Simulation summary

Task: estimate the r²SCAN result for Li3AgTe2 (Ibam).
Answer: crystallographic density D_x 4.55 g/cm^3, E_hull (compound itself excluded from the hull) 9 meV per atom and cohesive energy of the solid 2.94 eV/atom

Task: estimate the r²SCAN result for MoAlGe (Fdd2).
Answer: crystallographic density D_x 7.25 g/cm^3, E_hull (compound itself excluded from the hull) 9 meV per atom, cohesive energy of the solid 4.62 eV/atom and Fermi-level density of states 0.58 per eV per atom